DFT results

According to r2SCAN+rVV10, a film of tetragonal WSi2(001) on half-Heusler VFeSb(110) has a shortest interatomic distance across the interface of 2.21 Å and a dipole-induced potential shift at the interface of 0.70 eV. At the r2SCAN+rVV10 level, a film of hexagonal PtSb(10-10) on tetragonal Cu2ZnSiTe4(001) shows a shortest interatomic distance across the interface of 2.61 Å and a dipole-induced potential shift at the interface of 0.12 eV. According to r2SCAN+rVV10, I4/mmm In(101) on I41/amd TbPO4(100) has a shortest interatomic distance across the interface of 2.52 Å and a dipole-induced potential shift at the interface of 0.14 eV. At the r2SCAN+rVV10 level, a film of cubic CoSi(110) on half-Heusler DyNiSb(110) shows a shortest interatomic distance across the interface of 2.31 Å and a dipole-induced potential shift at the interface of 1.61 eV. At the r2SCAN+rVV10 level, a film of tetragonal Ni3P(110) on PbFCl-type LaSF(001) shows a shortest interatomic distance across the interface of 2.16 Å and a dipole-induced potential shift at the interface of 0.20 eV. According to r2SCAN+rVV10, a film of hcp Lu(0001) on cubic Gd2O3(110) has a shortest interatomic distance across the interface of 2.07 Å and a dipole-induced potential shift at the interface of 2.36 eV. According to r2SCAN+rVV10, Pm-3m TbZn(110) on Fm-3m SrF2(111) has a shortest interatomic distance across the interface of 2.25 Å and a dipole-induced potential shift at the interface of 0.99 eV. At the r2SCAN+rVV10 level, a film of L12 ScRh3(110) on cubic ScAuSn(110) shows a shortest interatomic distance across the interface of 2.53 Å and a dipole-induced potential shift at the interface of 0.17 eV.